DFT results

formula; case; theory; remark; Δ_rE for separately adsorbed species [eV]
Ta(NH)Br* dissociation to TaNBr* + H* over ε-TaN(10-11) with N termination; -; RPBE//rev-vdW-DF2; this method puts whole depositions too far uphill; -0.51
step in which adsorbed CH3C(C)C(C)CHCHCC and adsorbed O react to give adsorbed CH2C(C)C(C)CHCHCC and adsorbed OH on Ru(0001); -; r2SCAN+rVV10//rev-vdW-DF2; not checked against measurements; 0.56
reaction AlH2(Cp)* → AlH(Cp)* + H* on Al/Ni-terminated NiAl(110); -; RPBE//rev-vdW-DF2; this method puts whole depositions too far uphill; -0.04
SiI2OC(CH3)(CHC(CH3)(O))_ad → acac_ad + SiI2_ad on CoSi2(111) (Si termination); acac: acetylacetonate; optB88-vdW//rev-vdW-DF2; not checked against measurements; 0.41